As$_{2}$BaMgSr (space group Cmc2$_{1}$, No. 36), at 600 K by r2SCAN+rVV10 => upper cut-off frequency enclosing 50% of the integrated spectral thermal conductivity κ(ω) for 100 nm grains 44 1/cm, upper cut-off frequency enclosing 90% of the integrated spectral thermal conductivity κ(ω) for 100 nm grains 107 1/cm
BiCrO$_{6}$Ti (space group P4$_{2}$nm, No. 102), at 600 K by r2SCAN+U => upper cut-off frequency enclosing 50% of the integrated spectral thermal conductivity κ(ω) for 100 nm grains 84 1/cm, upper cut-off frequency enclosing 90% of the integrated spectral thermal conductivity κ(ω) for 100 nm grains 274 1/cm
beta-strontium aluminate (space group P6$_{3}$, No. 173), at 600 K by DFT-r2SCAN => upper cut-off frequency enclosing 50% of the integrated spectral thermal conductivity κ(ω) for 100 nm grains 122 1/cm, upper cut-off frequency enclosing 90% of the integrated spectral thermal conductivity κ(ω) for 100 nm grains 604 1/cm
MnNd$_{4}$OSe$_{6}$ (space group P6$_{3}$mc, No. 186), at 300 K by DFT-r2SCAN => upper cut-off frequency enclosing 50% of the integrated spectral thermal conductivity κ(ω) for 100 nm grains 52 1/cm, upper cut-off frequency enclosing 90% of the integrated spectral thermal conductivity κ(ω) for 100 nm grains 149 1/cm